First-principles data

## Ta(NMe2)5 adsorbed on bare Cu(111), coverage 0.67 per nm², intact
r2SCAN+rVV10 results
shortest H-Cu bond length between adsorbate and surface: 2.20 Å
largest change in Ta–N bond distance upon adsorption: 0.020 Å
largest change in C–H bond distance upon adsorption: 0.015 Å